Computed values

Within r2SCAN+SOC, the neutral Sb_Ga defect (site 4 of 7) in Ga7P6Sb [R3m] (42-site supercell, all Δμ = 0 relative to the elemental phases) (remark: doubtful: it includes the strain energy of another functional's geometry) is found to have a defect formation energy of 3.19 eV.
Within r²SCAN, Bi2AuTe(11-20) [R-3m] (t_film = 4.2 Å) is found to have a mean nearest-neighbour distance of 2.794 Å, a film thickness (nucleus to nucleus) of 3.446 Å and a shortest interatomic distance of 2.760 Å.